HfCoPdGa (F-43m) was studied in r2SCAN meta-GGA, where its reflectivity (450 nm) equals 42 %, its reflectivity (550 nm) equals 47 %, its reflectivity (633 nm) equals 43 % and its reflectivity (650 nm) equals 44 %.
Cr4RhTa5 (P4/mmm, #123) was studied in r2SCAN meta-GGA, where its ρλ figure of merit along the worst transport axis equals 27.1 ×10⁻¹⁶ Ω m² and its charge-current spin polarization Pj equals -31 %.
Within r2SCAN meta-GGA, CuPt2Rh (I4/mmm, #139) is found to have a magnetisation μ0M of 0.082 T and a spin polarization at the Fermi level of 25 %.
NaLiY2Cl8 (Cmmm) was studied in r²SCAN+rVV10, where its electron DOS mass mde equals 2.8 m_e, its effective density of states at the conduction band edge at 300 K equals 1.2e+20 cm⁻³, its energy difference between the first and second conduction bands equals 0.72 eV, its hole effective mass equals 2.3 m_e, its density-of-states mass md* for holes equals 2.1 m_e and its effective density of states in the valence band at 300 K equals 7.9e+19 cm⁻³.
Within r2SCAN meta-GGA, Ag2CaS4Si (I222, #23) is found to have a mean atoms-in-molecules (AIM) charge on Ag of 0.41 e, a mean atoms-in-molecules (AIM) charge on Ca of 1.59 e, a mean atoms-in-molecules (AIM) charge on Si of 2.69 e and a mean atoms-in-molecules (AIM) charge on S of -1.27 e.
Within r²SCAN+U, Cl6Li2Pu (P42/mnm, #136) is found to have an electric field gradient (EFG) Vzz at lithium nuclei of 0.025 ×10²¹ V/m², a quadrupole asymmetry parameter for lithium of 0.75, a modulus of the lithium nuclear quadrupole coupling e²Qq/h of 0.025 MHz and a highest-frequency Li NQR line of 0.013 MHz.
Within r2SCAN meta-GGA, MnRh5In4 (P4/mmm) is found to have a Mn 3d partial density of states at the Fermi level per eV per Mn atom of 0.13, a Rh 4d partial density of states at the Fermi level per eV per Rh atom of 0.31, an In 5s partial density of states at the Fermi level per eV per In atom of 0.009 and an In 5p partial density of states at the Fermi level per eV per In atom of 0.14.
Within r2SCAN meta-GGA, AlHfMoTi (P4mm, #99) is found to have a ρλ figure of merit along the worst transport axis of 20.2 ×10⁻¹⁶ Ω m².